Simulation summary

crystal & system & functional & remark & result \\
\hline
In2O3 (Ia-3) with H on 4.17% of the O sites (1.9×10²¹ cm⁻³) & periodic array of neutral dopants, at the undoped r2SCAN lattice, no spin-orbit coupling & HSE06 on r²SCAN geometries & this method missed its lab check; the Fermi level is uncertain & Fermi level above the valence band edge 4.190 eV; rise of the absorption edge 1.629 eV \\
Si-substituted ZnO (P63mc, Zn-site dopant fraction 2.08%, dopant density 8.8×10²⁰ cm⁻³) & regularly spaced neutral dopants, constrained to the pristine r2SCAN cell, no SO coupling & TASK on r²SCAN geometries & the same calculation in HSE06 missed its lab check & Fermi level above the valence band edge 3.341 eV; rise of the absorption edge 1.459 eV; optical effective mass of the electrons 0.510 m_e; unscreened plasma energy 2.18 eV \\
InGaZnO4 (R3m) with Zr on 6.25% of the Ga sites (7.7×10²⁰ cm⁻³) & crystal with Ga and Zn in separate layers, periodic array of neutral dopants, at the undoped r2SCAN lattice, no spin-orbit coupling & TASK on r²SCAN geometries & the same calculation in HSE06 missed its lab check & Fermi level above the valence band edge 3.607 eV; rise of the absorption edge 0.939 eV; optical effective mass of the electrons 0.407 m_e; unscreened plasma energy 1.61 eV \\
Si3Ge (P-4m2) doped with phosphorus to 1.5×10²¹ atoms/cm³ (occupying 4.17% of the Si sites) & ordered alloy, periodic array of neutral dopants, site beside 4 Si, at the undoped r2SCAN lattice, site symmetry -42m, no spin-orbit coupling & TASK on r²SCAN geometries & the same calculation in HSE06 missed its lab check; another form is close in energy, and other methods may prefer it; the sampled k-points may miss some valleys & Fermi level above the valence band edge 1.381 eV; optical effective mass of the electrons 0.464 m_e; unscreened plasma energy 2.12 eV \\
P42/mnm phase of SnO2 containing 1.7×10²¹ hydrogen atoms per cm³ in place of 3.12% of its oxygen atoms & regularly spaced neutral dopants, constrained to the pristine r2SCAN cell, no SO coupling & HSE06 on r²SCAN geometries & this method missed its lab check; the Fermi level is uncertain & Fermi level above the valence band edge 4.245 eV; rise of the absorption edge 1.654 eV \\
R3m-phase InGaZnO4 doped on the Zn site at Hf/(Hf + Zn) = 11.1 at.% (1.4×10²¹ Hf atoms/cm³) & Ga and Zn ordered into separate layers, periodic impurities in the neutral charge state, lattice vectors from r2SCAN before doping, SOC off & LAK on r²SCAN geometries & the same calculation in HSE06 missed its lab check & Fermi level above the valence band edge 3.936 eV; rise of the absorption edge 1.961 eV; optical effective mass of the electrons 0.626 m_e; unscreened plasma energy 2.45 eV \\
InP (F-43m) with Te on 3.7% of the P sites (7.3×10²⁰ cm⁻³) & periodic array of neutral dopants, at the undoped r2SCAN+rVV10 lattice, no spin-orbit coupling & HSE06 on r²SCAN geometries & this method missed its lab check; the sampled k-points may miss some valleys & Fermi level above the valence band edge 2.382 eV; rise of the absorption edge 1.088 eV; optical effective mass of the electrons 0.271 m_e; unscreened plasma energy 1.92 eV \\
heavily bismuth-doped silicon (Fd-3m, 3.12% of sites substituted, 1.5×10²¹ cm⁻³) & regularly spaced neutral dopants, constrained to the pristine r2SCAN cell, no SO coupling & r2SCAN & the same calculation in HSE06 missed its lab check & Fermi level above the valence band edge 1.051 eV; optical effective mass of the electrons 0.364 m_e; unscreened plasma energy 2.42 eV \\
bulk SiGe (F-43m) in which 1.56% of the germanium sites are occupied by antimony (impurity density 3.7×10²⁰ cm⁻³) & ordered-alloy model without spin-orbit coupling, periodic arrangement of neutral dopant atoms, undoped bulk r2SCAN cell dimensions & HSE06 on r²SCAN geometries & this method missed its lab check & Fermi level above the valence band edge 1.223 eV; optical effective mass of the electrons 0.324 m_e; unscreened plasma energy 1.25 eV \\
InAs (F-43m) with Te on 3.12% of the As sites (5.6×10²⁰ cm⁻³) & periodic array of neutral dopants, at the undoped r2SCAN+rVV10 lattice, no spin-orbit coupling & LAK on r²SCAN geometries & the same calculation in HSE06 missed its lab check; the sampled k-points may miss some valleys & Fermi level above the valence band edge 1.779 eV; rise of the absorption edge 1.298 eV; optical effective mass of the electrons 0.253 m_e; unscreened plasma energy 1.74 eV \\